{"compound": "trigonal ordered InTe0.25Se0.5S0.25", "space_group": "P3m1", "method": "PBE+D3(BJ)", "computed minimum direct band gap [eV]": 0.224}